First-principles data

Calculations on the product complex of the gas-phase ligand exchange Ir(EtCp)(chd) + Al(CH3)3 → Ir(CH3)(chd) + Al(EtCp)(CH3)2 (singlet; chd: 1,3-cyclohexadiene) with PBE0-D3(BJ)//ωB97X-D3(BJ) (remark: not checked against measurements) yield a 298 K enthalpy referenced to the isolated reactants of 19.5 kJ mol⁻¹.
With HSE06 on r2SCAN geometries, we obtain for an O atom (bonded to 4 In; 3.17 Å from the defect) at interstitial H (charge +1; as a hydroxyl; nearest metals In at 2.5 Å, In at 2.6 Å, In at 2.8 Å, In at 2.9 Å and In at 2.9 Å) in amorphous In-Ga-O with In:Ga = 3:1 (remark: such values missed their lab check; a learned potential made the glass) a ¹⁷O C_Q of -0.86 MHz.
With r2SCAN+rVV10, we obtain for a free-standing (0001) film of 8 cation layers cut from layered hexagonal (P63/mmc) ZnO (indexed on a 3.4 × 3.4 × 4.4 Å cell, bare) (remark: not checked against measurements; the k-mesh can miss a band edge) an EA (bulk band edge, mean of both faces) of 4.28 eV.
Calculations on bis(cyclopentadienyl)dimethylhafnium adsorbed on a full inhibitor layer of ethanol (bound by EtOH → C2H5O* + ½ H2; 6.7 per nm²), less one molecule per cell, on bare W(110) (1.48 nm² cell) with transition-state theory on r2SCAN+rVV10 (remark: not checked against measurements; the reference layer relaxed to a lower form; with estimated vibrations) yield a kB T² d ln k_des/dT for molecular desorption at 250 °C of 0.59 eV, a log10 of the prefactor of molecular desorption in s⁻¹ at 250 °C of 17.8, a base-10 logarithm of the rate constant for desorption of the intact molecule in s⁻¹ at 150 °C of 10.8, a base-10 logarithm of the rate constant for desorption of the intact molecule in s⁻¹ at 250 °C of 12.1 and a base-10 logarithm of the rate constant for desorption of the intact molecule in s⁻¹ at 350 °C of 13.0.